## gaseous VOCl, name: chlorooxovanadium
ωB97M-V//ωB97X-D3(BJ) results
V(4s) character of the attached electron's orbital at the anion's equilibrium geometry: 52 %
V(3d) character of the attached electron's orbital at the anion's equilibrium geometry: 29 %
O(2p) character of the attached electron's orbital at the anion's equilibrium geometry: 8 %
excess-electron MO fraction outside the free atoms' occupied AO shells (optimized anion): 10 %
RMS radius of the excess-electron orbital in the relaxed anion: 1.9 Å